DFT results

r2SCAN with spin–orbit coupling run on magnesium cadmium selenide Mg₂CdSe₃ (Cc), negative charge carriers (e⁻) finished: Seebeck coefficient at 300 K and a carrier concentration of 1e+18 cm⁻³ = -287 μV K⁻¹, Seebeck coefficient at 300 K and a carrier concentration of 1e+19 cm⁻³ = -116 μV K⁻¹, Seebeck coefficient at 300 K and a carrier concentration of 1e+20 cm⁻³ = -30 μV K⁻¹
HSE06 with spin–orbit coupling run on La3SnO6 (R-3), holes (remark: The holes are so heavy that they may hop rather than move in bands, which the calculation assumes) finished: Seebeck coefficient at 300 K and a carrier concentration of 1e+18 cm⁻³ = 732 μV K⁻¹, Seebeck coefficient at 300 K and a carrier concentration of 1e+19 cm⁻³ = 533 μV K⁻¹, Seebeck coefficient at 300 K and a carrier concentration of 1e+20 cm⁻³ = 334 μV K⁻¹, Seebeck coefficient at 300 K and a carrier concentration of 1e+21 cm⁻³ = 129 μV K⁻¹
DFT (r2SCAN) run on radium actinium platinum oxide RaAc₂PtO₅ (P4/mbm), at 600 K finished: 100 × F_cubic/F_harmonic at classical thermal displacements = 21, percentage of the inverse lifetime of heat-carrying phonons due to four-phonon collisions = 18, wave-like tunneling share of κL in percent = 29
DFT (r2SCAN) run on silver magnesium aluminum sulfide AgMg₂AlS₄ (I4̄2m), at 300 K finished: κL along a in a single 100 nm grain = 2.2 W/mK, lattice thermal conductivity along the b axis within a single 100 nm grain = 2.2 W/mK, κL along c in a single 100 nm grain = 2.4 W/mK
r2SCAN+U run on Sr2GdMoO6 (P21/c) finished: average Sr vibrational frequency ωav = 128 cm^-1, average Gd vibrational frequency ωav = 145 cm^-1, average Mo vibrational frequency ωav = 252 cm^-1, average O vibrational frequency ωav = 374 cm^-1
r2SCAN with spin–orbit coupling run on Ca4Sb2S (I-42d), electrons (remark: The undoped crystal's own electrons and holes change the coefficient by 10 μV/K or more up to 10¹⁸ per cm³ at 900 K, and the second set's often at heavier doping and lower temperature too. Those values hang on the gap, and on giving electrons and holes the same relaxation time. r2SCAN usually makes a gap too narrow. HSE06 gives these bands a gap of 1.60 eV) finished: highest power factor normalised by the relaxation time at 300 K = 16 ×10¹⁰ W/(m K² s), highest power factor normalised by the relaxation time at 600 K = 33 ×10¹⁰ W/(m K² s), highest power factor normalised by the relaxation time at 900 K = 40 ×10¹⁰ W/(m K² s)
DFT (r2SCAN) run on Y₅Ni₂Bi intermetallic (I4/mcm) finished: dν/dP of the highest-wavenumber mode = 3.7 cm-1/GPa, Grüneisen parameter of the highest-frequency mode = 1.40, lowest mode gamma of vibrations at 50 cm-1 or higher = 0.6, elastic bulk modulus = 62 GPa
r2SCAN and HSE06 run on CuAlCr4Se8 (F-43m) finished: maximum squared thickness-shear coupling factor = 0.0 %, maximum e31,f of a clamped film = 0.01 C/m², largest energy harvesting figure of merit e31,f²/ε = 0 GPa
DFT (r2SCAN) run on olivine-type Mg₂GeSe₄, at 300 K finished: median phonon MFP for thermal transport = 38 nm, median heat-carrier speed = 2.2 km/s, median lifetime of the phonons responsible for heat conduction = 15 ps
DFT (r2SCAN) run on BaB₂C₂ (I4/mcm) finished: average on-site harmonic force constant for barium = 94 N/m, average on-site harmonic force constant for boron = 372 N/m, average on-site harmonic force constant for carbon = 380 N/m
DFT (r2SCAN) run on La2MgCu2 (P4/mbm) finished: ΔSC = 0.49 meV, relative variation of the superconducting energy gap Δ = 19 %, London length λL = 77 nm, coherence length = 83 nm, electronic specific heat coefficient γ including electron-phonon enhancement = 19 mJ/(K² mol of formula units), electronic density of states N(EF) for both spin directions = 0.92 per eV per atom
r2SCAN+U and HSE06 run on Mn3CrO8 (P63mc) finished: ε_inf = 7.37, ionic dielectric constant = 12.3, n = 2.72, Δn = 0.283, sub-bandgap reflectance = 0.213, high-frequency polarizability α∞ = 19.7 Å³ per formula unit